PET-OMat-S (machine-learned potential) run on Se5TaV (No. 107) finished: lowest optical phonon at the zone centre (negative if imaginary) = -75.27 cm⁻¹
revPBE run on MnSe6Sr2Ti (No. 225) finished: net moment = 0.4 μB/atom
PET-OMat-S (machine-learned potential) run on ordered Sc0.5In0.5N (No. 123), +2.4% uniaxial strain along [110] finished: energy relative to the unstrained cell = 4.889 meV/atom, uniaxial stress, positive in tension = 5.062 GPa
DFT-LDA run on Ce2Se6Zr (No. 164) finished: volume = 24 Å³/atom
hybrid DFT (HSE06) run on barium titanate (No. 221), on the lattice of SrTiO3 finished: calculated smallest direct gap = 3.399 eV; vs experiment: unstrained BaTiO3 (Pm-3m): band gap 3.41 eV (thermal gap from high-temperature equilibrium conductivity (above 600 C), conductivity minimum vs PO2)
DFT (PBE) run on Br4Ge3P4Zn3 (No. 44), on the lattice of Zn3Ge3P4Cl4 finished: mean distance to the nearest neighbour = 2.439 Å, mean distance from the Br site to its first shell of neighbours = 2.760 Å
DFT (PBE) run on Sr2CaHf2O7 (I4mm), at 1.5 GPa finished: lattice constant a = 4.107 Å, lattice constant c = 20.60 Å, density = 6.538 g/cm³, mean distance to the nearest neighbour = 2.165 Å, shortest distance from Sr to its first shell of neighbours = 2.322 Å, longest distance from Sr to its first shell of neighbours = 2.914 Å
DFT (r2SCAN) run on Be3CdS2Te2 (No. 160) finished: hole mass (harmonic mean over directions) = 0.373 m_e